Simulation summary

Within r2SCAN+rVV10//rev-vdW-DF2, the reaction NH3* → NH2* + H* on Ru/Si-terminated CsCl-type RuSi(110) precovered with 6.2 N per nm² (0.97 nm² cell) (remark: the same calculation in rev-vdW-DF2 missed its lab check on clean surfaces' barriers; the surface itself rearranges) is found to have a reaction barrier measured from the adsorbed reactant of 1.60 eV and a transition-state destabilization relative to the clean surface, both energies referenced to the gas (positive = less stable) of -0.44 eV. Within PBEsol on r2SCAN geometries, dissolved Na in MoP [P-6m2] (rich limits set by the pure elements or spontaneous vacancies, ignoring other compounds) (remark: not checked against measurements) is found to have an activation energy for interstitial diffusion at equilibrium under Mo-rich conditions, referenced to the most stable site of 5.63 eV and an activation energy for interstitial diffusion at equilibrium under P-rich conditions, referenced to the most stable site of 7.15 eV. An O atom (bonded to 1 In and 3 Zn; 2.98 Å from the defect) at an O vacancy (charge +2; the missing O was bonded to 4 In; nearest metals In at 2.3 Å, In at 2.5 Å, In at 2.7 Å, In at 2.8 Å and Zn at 3.1 Å) in amorphous indium zinc oxide with an atomic In:Zn ratio of 1:1 was studied in LAK on r2SCAN geometries (remark: such values missed their lab check; a learned potential made the glass; includes a lasting rearrangement of the glass), where its C_Q (e²qQ/h) of ¹⁷O equals -2.13 MHz. Within ωB97X-D3(BJ), the reactant-side complex (gas-phase protolysis, Ta(CH3O)5 + HCOOH → Ta(CH3O)4(HCOO) + CH3OH) (2S+1 = 1) is found to have an entropy with respect to the infinitely separated reactants (298 K, 1 bar) of -161.3 J/(mol K) and a sum of Hirshfeld atomic charges Σq over the fragment from reactant 1 of 0.10 e. Within r2SCAN + Landauer transport, Ni substituting for Al at the Σ5 (310)[001] symmetric tilt grain boundary in θ-CuAl2 (1.1 solutes per nm² of boundary) (remark: this method missed its lab check on pure metals' clean boundaries; may include another fault beside the boundary; may not be converged) is found to have a segregation-induced change in GB specific resistance of 0.070 fΩ m², an area-specific resistance of 0.572 fΩ m², a mean reflection coefficient for electrons of 34.7 % and a Landauer G/A of 0.6054 ×10¹⁵ S/m². Within rev-vdW-DF2, the band of the skeletal bend at CH bonded to two C and Hf (mixed with the bend of CH bonded to two C and Hf; the higher in wavenumber of 2 such; 3 modes per cell) at the reacting site after the step O-Hf(C5H5)2Cl* + H2O → O-Hf(C5H5)2(OH)* + HCl (earlier: HfCp2Cl2 binds at O-H and loses Cl as HCl) on hydroxylated α-cristobalite SiO2(101) (single silanols, 4.9 OH/nm²) (computational cell 1.6 nm² in area) (remark: such values missed their lab check in r2SCAN+rVV10; the product may have lower forms) is found to have an intensity-weighted band center in the harmonic approximation of 835 cm⁻¹. The hydrogen–vacancy complex (H(i)–V(Hf)) in m-HfO2 (spin state with total moment 1 μB for defect charge -2 and 0 μB for defect charge -3) was studied in HISS (remark: one charge is never the lowest (negative U); this method missed its lab check), where its trap level Et − Ev (2-/3-) equals 2.18 eV and its trap depth Ec − Et (2-/3-) equals 4.40 eV. Within PBEsol on r2SCAN geometries, germanium diffusion via vacancies in TaN [P-62m] (on the Ta sublattice, in a pair with one Ta vacancy) (remark: not checked against measurements; a structure wasn't relaxed in its final electronic state; activation energies built on it missed their lab check) is found to have an Em along [001] of 4.20 eV, an in-plane (001) migration barrier, upper bound of 5.35 eV, an upper bound on the migration barrier for three-dimensional diffusion of 5.58 eV and a maximum saddle-point energy of the dopant-moving jumps, with the lowest dopant–vacancy pair as zero of 0.86 eV.